## CaTiO$_3$/CaZrO$_3$ superlattice (perovskite structure, (111) orientation), layers alternately 2 and 2 cation planes thick, stress-free, Pc space group
r²SCAN+rVV10 results
remark: not checked against measurements
effective coordination number of Ti: 6
largest displacement of Ti from its ideal site: 0.03 Å
mean bond length of Zr: 2.080 Å
shortest bond of Zr: 2.055 Å
effective coordination number of Zr: 6
largest displacement of Zr from its ideal site: 0.04 Å

## SrTiO$_3$/SrZrO$_3$ superlattice (perovskite structure, (001) orientation), layers alternately 3 and 1 cation planes thick, stress-free, Pc space group
r²SCAN+rVV10 results
remark: not checked against measurements; its symmetry isn't settled
effective coordination number of Ti: 5.7
largest displacement of Ti from its ideal site: 0.15 Å
mean bond length of Zr: 2.069 Å
shortest bond of Zr: 2.046 Å
effective coordination number of Zr: 6
largest displacement of Zr from its ideal site: 0.03 Å

## antipolar orthorhombic (Pbca) Hf$_{0.75}$Zr$_{0.25}$O$_2$ doped with 3.12 cat.% Ti, no applied stress, one SQS realization with cell contents Hf$_{23}$Zr$_8$TiO$_{64}$
r²SCAN+rVV10 results
effective coordination number of Ti: 6.4
mean bond length of Ti: 2.043 Å
effective coordination number of Hf: 6.9
mean bond length of Hf: 2.134 Å
effective coordination number of Zr: 6.8
mean bond length of Zr: 2.146 Å

## perovskite BaTiO3 with 1 In for Ti and 1 interstitial H in 8 formula units, lowest arrangement found, stress-free, space group P1
r²SCAN+rVV10 results
remark: not checked against measurements
effective coordination number of Ti: 4.9
largest displacement of Ti from its ideal site: 0.26 Å
mean bond length of In: 2.158 Å
shortest bond of In: 2.143 Å
effective coordination number of In: 6
largest displacement of In from its ideal site: 0.06 Å